Calculations on HfTi2Mn8Zn (space group P3m1, trigonal) with DFT-PBEsol yield a bulk modulus of 229 GPa.